Calculated properties

Within r2SCAN meta-GGA, BaPt2SnSb (space group P2_1/m, monoclinic) is found to have a density of states at the Fermi level of 0.42 per eV per atom.
Within r2SCAN meta-GGA, MnZn6Al (space group P4/mmm, tetragonal) is found to have a density of states at the Fermi level of 0.30 per eV per atom.
MgMnCu4Zn2 (space group P4/mmm, tetragonal) was studied in r2SCAN meta-GGA, where its slope of ln(magnetic moment) vs. ln(volume) equals 0.30 and its bulk modulus (K) equals 110 GPa.
Within r2SCAN+rVV10, RbTh2Se6 (space group Immm, orthorhombic) is found to have a hyperbolic bandwidth of 1.53 eV and a mean imaginary dielectric constant ε₂ due to interband transitions at wavelengths of 800 to 2500 nm of 0.03.